Calculated properties

| Compound | Theory | Remark | Result |
|---|---|---|---|
| LaScO3/YLuO3 on LaScO3(001) | a dielectric-dependent hybrid + spin-orbit coupling | this method failed a lab check: barrier for electrons | electron barrier from the first layer into the second 0.556 eV |
| film of half-Heusler DyNiSb(100) on trigonal Te(101̄0) | r²SCAN+rVV10 | - | work of separation 1.29 J/m²; shortest distance across 2.40 Å; interface dipole -0.76 eV |
| GaAs₁₋ₓSbₓ (x = 0.4375)/GaP₁₋ₓSbₓ (x = 0.6875) heterojunction, pseudomorphic on InP(001) | HSE06 + spin-orbit coupling | - | hole barrier from the first layer into the second -0.105 eV; computed first layer's gap 0.690 eV |
| a-SiO₂/largely crystalline HfO₂ with a layer of (Cs,Tl)O_x, Cs:Tl = 50:50 | r²SCAN with HSE06's opening | a learned potential made the glass | computed slab gap 3.529 eV |
| film of trigonal NiTe₂(0001) on FeB-type ZrGe(110) | r²SCAN+rVV10 | - | work of separation 1.17 J/m²; shortest distance across 2.73 Å; contact potential 0.66 eV |
| amorphous Hf0.8Zr0.2O2 on monolayer MoTe2 | dielectric-dependent PBE0 | a learned potential made the glass; this method failed its lab check | computed insulator gap 6.066 eV |
| largely disordered Al₃Y/a-HfSiO₄ stack, with 4.5 interfacial O atoms per nm² | r²SCAN with HSE06 band edges | a learned potential made the glass; doubtful | hole barrier 5.213 eV |
| ZrB2 on GaN(0001) | r²SCAN with HSE06 band edges | this method failed its lab check | electron barrier 1.80 eV; hole barrier 1.35 eV |